Simulation summary

Task: estimate the PBE0-D3(BJ)//ωB97X-D3(BJ) result for dissociative electron ionisation of an isolated IrO2(OH) molecule into IrO(OH)⁺, atomic oxygen and 2 outgoing electrons (remark: not checked against measurements).
Answer: 0 K thermochemical threshold energy 14.13 eV

Task: estimate the r2SCAN-D4//ωB97X-D3(BJ) result for the gas-phase dissociative ionization e⁻ + MgHEt → MgEt + H⁺ + 2 e⁻ (remark: not checked against measurements).
Answer: 0 K thermochemical threshold energy 16.39 eV